First-principles data

* B2 ZnY: r2SCAN meta-GGA ρ_ph(300 K) along the best-conducting direction (r2SCAN) 38.64 μΩ-cm, ρ_max/ρ_min over crystal directions in r2SCAN 1, phonon-limited resistivity at 77 K from the Ziman formula (r2SCAN) 7.16 μΩ-cm, phonon-limited temperature coefficient of resistivity α (r2SCAN, 300 K) 0.35 % per K, τ_Drude (300 K, r2SCAN) 6.2 fs, ħω_p (r²SCAN) 4.52 eV
* Ga3MgEr [Imma]: a learned potential, quasi-harmonic to first order, on a structure that the potential relaxed and DFT didn't mean linear thermal expansivity at 300 K calculated with a machine-learned force field (MLFF) 16.7 10⁻⁶/K, mean Grüneisen constant at 300 K using a machine-learned force field 1.66, (∂P/∂T)_V at 300 K from a machine-learned interatomic potential 3.44 MPa/K, axial thermal expansivity along a at T = 300 K using a machine-learned force field 12.9 10⁻⁶/K, MLIP-predicted axial thermal expansion coefficient α_b at 300 K 20.7 10⁻⁶/K, MLIP-predicted c-axis CTE at 300 K 16.5 10⁻⁶/K
* NbMoIr5Pt [Amm2]: DFT-LDA ρ 19.53 g/cm³, total DOS at the Fermi energy 0.57 per eV per atom
* Na2MgSiS4 [Pc]: r2SCAN meta-GGA optical permittivity ε_opt 3.54, min ω_opt(Γ) 67 cm⁻¹, top of the phonon spectrum at Γ with the LO–TO correction applied 561 cm⁻¹, mean polar phonon frequency 212 cm⁻¹
* CdCaO2 [R-3m]: r2SCAN meta-GGA effective hole mass m_h* along the direction of largest mass 1.679 mₑ, energy separation between the highest and second-highest valence bands at the VBM k-point 0.00 eV
* BiCsSb [C2/m]: r²SCAN+rVV10 V/N 46.5 Å^3/atom
* Cd3Pt4Zr2Li6 [I4/mmm]: DFT (PBEsol) ρ 9.07 g/cm³, total DOS at the Fermi energy 0.44 per eV per atom
* Pd4Y3Ca [Im-3m]: r2SCAN meta-GGA ρ 7.12 g/cm³, energy above the convex hull of competing phases 28 meV/atom, cohesive energy (E_coh) 4.69 eV/atom, total DOS at the Fermi energy 0.52 per eV per atom